First-principles data

1. Ca2CuInS4 (I-42m, tetragonal): GGA-PBEsol lowest optical-branch frequency at the BZ center (negative for an imaginary mode) 67.27 cm^-1